r²SCAN gives H impurity at the fcc Ir Σ9 (221)[11̄0] symmetric tilt GB (interstitial site, solute coverage 2.25 atoms/nm²) a shortest hydrogen-iridium distance of 1.72 Å, a Q_Bader of solute H of -0.05 e and a solute-induced expansion normal to the boundary (relative to the clean boundary) of 0.05 Å. HSE06 predicts that a Pt substitutional on Al in AlInP₂ in P4̄m2, No. 115 has a zero-phonon line (ZPL) for electron capture at q = 0 of 1.38 eV, a lattice relaxation energy for electron capture by the 0 charge state of 0.21 eV, an avg. phonon energy (e⁻ capture at q = 0) of 32 meV, a Huang–Rhys factor S (lower bound, electron capture, q = 0) of 6.5, a classical energy barrier to non-radiative electron capture by the defect in charge state 0 of 1.60 eV and a PL peak position for radiative electron capture by the 0 charge state of 1.16 eV. CCSD(T)//ωB97X-D3(BJ) predicts that the gas-phase ion-pair formation e⁻ + TaCl4(SMe) → TaCl4⁺ + SMe⁻ + e⁻ (remark: not checked against measurements) has a thermochemical onset at 0 K of 8.12 eV. transition-state theory on r2SCAN-D4//PBE0-D3(BJ) predicts that the gas-phase reaction AlMe2(tBu) → AlHMe2 + Me2C=CH2 (remark: not checked against measurements) has a log10 of the HPL rate constant k∞ in s⁻¹ at 200 °C of 0.1 and a log10 of the HPL rate constant k∞ in s⁻¹ at 300 °C of 2.3. HSE06 on r2SCAN+rVV10 geometries predicts that 2H-MoTe₂ (P63/mmc) with 6.25% of the Te atoms replaced by O (1.6×10²¹ cm⁻³) (layered crystal in bulk form, neutral dopant superlattice, r2SCAN+rVV10 cell parameters of the undoped host, SOC excluded) (remark: not checked against measurements) has an E_C,K − E_CBM (undoped host) of 0.175 eV, an energy separation of the K valence valley below the VBM in the pristine host of 0.054 eV and a doping-induced change in the K valence valley depth beneath the valence band top of 0.308 eV. rev-vdW-DF2 gives the reaction Si2H6* → 2 SiH3* on Si-terminated MnP-type RhSi(011) (axes b < a < c) precovered with 4.4 PF3 per nm² (surface cell area 1.58 nm²) (remark: not checked against measurements; an adsorbed state may be short-lived) a reaction energy at infinite separation of the adsorbed species of -0.60 eV. PW6B95-D3(BJ)//ωB97X-D3(BJ) predicts that the gas-phase ligand-exchange reaction RhF₆ + Al(C₂H₅)₃ → Rh(C₂H₅)F₅ + Al(C₂H₅)₂F (remark: not checked against measurements; a species has a lower, rearranged form; a species is a high-lying quartet, not what would really form) has a H(products) − H(reactants) at 298 K of -337.6 kJ/mol. r²SCAN predicts that an O atom (bonded to 3 Ga; 3.88 Å from the defect) at an O vacancy (charge 0; the missing O was bonded to 3 Ga; nearest metals Ga at 1.4 Å, Ga at 1.6 Å, Ga at 2.3 Å, Ga at 3.1 Å and Ga at 3.6 Å) in non-crystalline Ga₂O₃ (remark: not checked against measurements; a learned potential made the glass; with the core hole its sign may differ) has an O 1s XPS binding energy shift (initial-state approximation) referenced to the mean of all O sites in the defect-free film of 0.18 eV and an initial-state contribution to the O 1s binding energy shift, referenced to the same atom with no defect present of -0.09 eV.